Calculated properties

V2PdBaO8 (space group No. 147) by r2SCAN -> gap slope with pressure 19.7 meV/GPa, theoretical gap slope with log volume -0.86 eV, theoretical least direct gap slope with log volume -0.80 eV, hydrostatic bulk modulus 43.5 GPa
C13H13F3O2 (space group P-1) by r²SCAN+rVV10 -> gap slope with pressure -43.3 meV/GPa, theoretical gap slope with log volume 0.52 eV, theoretical least direct gap slope with log volume 0.52 eV, hydrostatic bulk modulus 12.0 GPa
NbHoBa2O6 (space group No. 225) by r2SCAN (remark: 4f levels left out) -> gap slope with pressure 15.8 meV/GPa, theoretical gap slope with log volume -2.41 eV, theoretical least direct gap slope with log volume -2.41 eV, hydrostatic bulk modulus 153 GPa
BaTb2S4 (space group Pnma) by r²SCAN+rVV10 (remark: 4f levels left out) -> gap slope with pressure -42.3 meV/GPa, theoretical gap slope with log volume 2.72 eV, theoretical least direct gap slope with log volume 2.72 eV, hydrostatic bulk modulus 64.1 GPa
Co2In2O7 (space group I41/amd) by r²SCAN+U -> gap slope with pressure -4.4 meV/GPa, theoretical gap slope with log volume 0.97 eV, theoretical least direct gap slope with log volume 0.97 eV, log moment slope with log volume 1.75, hydrostatic bulk modulus 222 GPa
Pb5S2I6 (space group No. 12) by r²SCAN+rVV10 -> gap slope with pressure -41.7 meV/GPa, theoretical gap slope with log volume 0.90 eV, theoretical least direct gap slope with log volume 0.90 eV, hydrostatic bulk modulus 21.5 GPa
Tl2Nb3Br9 (space group C2/m) by r²SCAN+rVV10 -> gap slope with pressure -41.7 meV/GPa, theoretical gap slope with log volume 0.87 eV, theoretical least direct gap slope with log volume 0.79 eV, hydrostatic bulk modulus 20.9 GPa
PbScInBr6 (space group P312) by r²SCAN+rVV10 -> gap slope with pressure -261 meV/GPa, theoretical gap slope with log volume 4.53 eV, theoretical least direct gap slope with log volume 4.56 eV, hydrostatic bulk modulus 17.4 GPa
C11H6ClMnO4S (space group No. 2) by r²SCAN+rVV10 -> gap slope with pressure -10.6 meV/GPa, theoretical gap slope with log volume 0.11 eV, theoretical least direct gap slope with log volume 0.11 eV, hydrostatic bulk modulus 10.1 GPa
Sr4Al6CrO16 (space group I-4m2) by r2SCAN -> gap slope with pressure -12.5 meV/GPa, theoretical gap slope with log volume 1.17 eV, theoretical least direct gap slope with log volume 1.17 eV, hydrostatic bulk modulus 93.8 GPa [observed: Sr4Al6CrO16 (sodalite type): bulk modulus = 78 GPa]
SnCoZnO4 (space group No. 74) by r²SCAN+U -> gap slope with pressure 14.9 meV/GPa, theoretical gap slope with log volume -2.41 eV, theoretical least direct gap slope with log volume -2.41 eV, log moment slope with log volume 0.07, hydrostatic bulk modulus 162 GPa
WAlO4 (space group No. 65) by r²SCAN+U -> gap slope with pressure -11.3 meV/GPa, theoretical gap slope with log volume 2.81 eV, theoretical least direct gap slope with log volume 0.90 eV, log moment slope with log volume 1.01, hydrostatic bulk modulus 248 GPa
TiP2S6 (space group No. 146) by r²SCAN+rVV10 -> gap slope with pressure -57.6 meV/GPa, theoretical gap slope with log volume 1.14 eV, theoretical least direct gap slope with log volume 1.02 eV, hydrostatic bulk modulus 19.8 GPa
Li2SnSe3 (space group Cc) by r²SCAN+rVV10 -> gap slope with pressure 56.3 meV/GPa, theoretical gap slope with log volume -1.68 eV, theoretical least direct gap slope with log volume -1.68 eV, hydrostatic bulk modulus 29.8 GPa
CaIn4Se7 (space group Pmn21) by r²SCAN+rVV10 -> gap slope with pressure -38.1 meV/GPa, theoretical gap slope with log volume 0.71 eV, theoretical least direct gap slope with log volume 0.73 eV, hydrostatic bulk modulus 18.7 GPa
ScLiAs2O7 (space group No. 5) by r2SCAN -> gap slope with pressure 41.2 meV/GPa, theoretical gap slope with log volume -3.87 eV, theoretical least direct gap slope with log volume -3.48 eV, hydrostatic bulk modulus 94.0 GPa
C14H10Li2O6 (space group P21/c) by r²SCAN+rVV10 -> gap slope with pressure -140 meV/GPa, theoretical gap slope with log volume 2.91 eV, theoretical least direct gap slope with log volume 3.30 eV, hydrostatic bulk modulus 20.8 GPa
GaSb by r²SCAN+rVV10 -> gap slope with pressure 136 meV/GPa, theoretical gap slope with log volume -7.63 eV, theoretical least direct gap slope with log volume -7.63 eV, hydrostatic bulk modulus 56.0 GPa [observed: pressure slope of the gap = 140 meV/GPa (direct), bulk modulus = 56 GPa (zincblende)]
W2RuTe4 (space group No. 1) by r²SCAN+rVV10 -> gap slope with pressure -23.6 meV/GPa, theoretical gap slope with log volume 1.12 eV, theoretical least direct gap slope with log volume 1.27 eV, hydrostatic bulk modulus 47.4 GPa
Zr3TiO8 (space group I-42m) by r2SCAN -> gap slope with pressure 5.4 meV/GPa, theoretical gap slope with log volume -1.06 eV, theoretical least direct gap slope with log volume -1.97 eV, hydrostatic bulk modulus 198 GPa
Sr3OTe2 (space group No. 15) by r²SCAN+rVV10 -> gap slope with pressure -35.0 meV/GPa, theoretical gap slope with log volume 1.36 eV, theoretical least direct gap slope with log volume 1.36 eV, hydrostatic bulk modulus 38.8 GPa
C8H24Cl2N4 (space group P21/c) by r²SCAN+rVV10 -> gap slope with pressure 286 meV/GPa, theoretical gap slope with log volume -3.18 eV, theoretical least direct gap slope with log volume -3.18 eV, hydrostatic bulk modulus 11.1 GPa
SnCrAgSe2S2 (space group No. 44) by r2SCAN -> gap slope with pressure 13.4 meV/GPa, theoretical gap slope with log volume -0.94 eV, theoretical least direct gap slope with log volume -0.94 eV, log moment slope with log volume 0.50, hydrostatic bulk modulus 70.0 GPa
CuSr2O2Cl (space group No. 166) by r2SCAN -> gap slope with pressure 55.8 meV/GPa, theoretical gap slope with log volume -3.11 eV, theoretical least direct gap slope with log volume 0.13 eV, hydrostatic bulk modulus 55.7 GPa